VRh₂Te₆ (C2/m) by r2SCAN+rVV10 -> Rh 4d electron count per atom (filled states) 8.3, E_F-referenced center of mass of the occupied Rh 4d partial DOS -2.91 eV, V 3d electron count per atom (filled states) 3.9, E_F-referenced center of mass of the occupied V 3d partial DOS -1.79 eV, Te 5s electron count per atom (filled states) 1.9, E_F-referenced center of mass of the occupied Te 5s partial DOS -11.45 eV
Sc3Cu2Ga (P-3m1) by r²SCAN -> Ga 4p electron count per atom (filled states) 2.9, E_F-referenced center of mass of the occupied Ga 4p partial DOS -2.26 eV